Calculated properties

Bi2 O5 Ti1 [C2/c] / DFT-r2SCAN / DOS effective mass md* of the conduction band 2.6 m_e / CB effective density of states at 300 K 1.1e+20 per cm³ / energy difference between the first and second conduction bands 0.00 eV / effective mass (holes) 5.4 m_e / valence-band density-of-states effective mass 7.5 m_e / VB effective density of states at 300 K 5.2e+20 per cm³
F4 O1 Rb1 V1 [P21/c] / DFT-r2SCAN / magnitude of e²qQ/h at the V site 1.73 MHz / highest ν_NQR(V) 0.335 MHz / electric field gradient Vzz at O 0.95 ×10²¹ V/m² / O quadrupolar asymmetry parameter ηQ 0.91 / magnitude of e²qQ/h at the O site 0.589 MHz / highest ν_NQR(O) 0.158 MHz
Al2 N1 Ni1 Zr3 [Fd-3m] / DFT-r2SCAN / C11 318 GPa / C12 84.6 GPa / C44 113 GPa
LaY2GaN [P4/mmm] / DFT-r2SCAN / closest Y–N contact distance 2.39 Å / closest La–N contact distance 2.51 Å / closest La–Ga contact distance 3.38 Å
K2Hg2Bi [Immm] / r2SCAN+rVV10 / bare plasma frequency ωpl 4.04 eV / vF,rms 8.72 ×10⁵ m/s / λ × ρ0 29.3 ×10⁻¹⁶ Ω m² / smallest principal plasma frequency 0.45 eV / maximum Drude plasma frequency 5.16 eV / ρλ along the most favorable axis 19.1 ×10⁻¹⁶ Ω m²
Ac1 Cl6 Na1 Sr1 [P42nm] / r2SCAN+rVV10 / heat of formation -2.66 eV per atom
Ni1 Sn1 Th1 [F-43m] / DFT-r2SCAN / C11 227 GPa / C12 44.5 GPa / C44 36.1 GPa
Mn2I3Cl [C2/m] / r2SCAN+U+rVV10 / heat of formation -1.02 eV per atom
Au2 In1 Pd6 [C2/m] / DFT-r2SCAN / mean atoms-in-molecules (AIM) basin volume for Pd 15.6 Å^3 / mean atoms-in-molecules (AIM) basin volume for Au 17.8 Å^3 / mean atoms-in-molecules (AIM) basin volume for In 14.3 Å^3
La4SbSe2S [Imma] / r2SCAN+rVV10 / lightness (L*) 53 / CIE a* -7 / b* value -8 / CIELAB chroma C* 11
Ba2CaPtO6 [Fm-3m] / DFT-r2SCAN / K/G 1.88 / longitudinal acoustic velocity 5.48 km s⁻¹ / vt 3.05 km s⁻¹ / average sound speed v_avg 3.40 km s⁻¹ / Debye temp. 414 K / minimum lattice thermal conductivity κ_min 1.1 W m⁻¹ K⁻¹
Ca2 Ir1 Si1 [R3m] / r2SCAN+rVV10 / mean Bader charge on calcium atoms 1.05 e / mean Bader charge on iridium atoms -2.69 e / mean Bader charge on silicon atoms 0.60 e